Calculated properties

r2SCAN+rVV10 predicts that a Si atom (in Cl3Si; bonded to 3 Cl, and to 2 Rh of the surface) of the adsorbed product of the step SiCl4 → SiCl3* + Cl* on bare Rh(111) slab (coverage 1.01 per nm²) (remark: the product may have lower forms) has a smallest bonded Si–Cl distance of 2.05 Å, a max. Si-Cl bond distance of 2.15 Å, a shortest Si–Rh bond length to the surface of 2.22 Å, a maximum Si–Rh bond distance to the substrate of 2.92 Å and a perpendicular height above the outermost heavy atom of the adsorbate-free substrate of 2.2 Å.
r2SCAN+rVV10 predicts that a Si atom (in Cl3Si; bonded to 3 Cl, and to O of the surface) of reacted SiHCl3 (split into Cl3HOSi (with OH from the slab, with no bond to the surface) and H (on Ge)) on Ge(100)-(2×1), with one OH and one H on each dimer, and every OH on the same side of the row (coverage 0.78 per nm²) (remark: other products may be lower) has a smallest bonded Si–Cl distance of 2.03 Å, a max. Si-Cl bond distance of 2.04 Å, a distance from adsorbate Si to the bonded surface O atom of 1.60 Å and a perpendicular height above the outermost heavy atom of the adsorbate-free substrate of 1.7 Å.
r2SCAN+rVV10 predicts that a Si atom (in Cl5Si2; bonded to 2 Cl and Si, and to O of the surface) of the adsorbed product of the step O-H* + Si2Cl6 → O-Si(SiCl3)Cl2* + HCl (SiCl3 = trichlorosilyl) on GaAs(110) with one OH adsorbed at each top-layer Ga site and one H at each top-layer As site (coverage 0.74 per nm²) (remark: the surface is metastable, as it has a lower form; the product may have lower forms) has a smallest bonded Si–Cl distance of 2.05 Å, a max. Si-Cl bond distance of 2.07 Å, a Si-Si bond distance of 2.34 Å, a distance from adsorbate Si to the bonded surface O atom of 1.58 Å and a perpendicular height above the outermost heavy atom of the adsorbate-free substrate of 1.5 Å.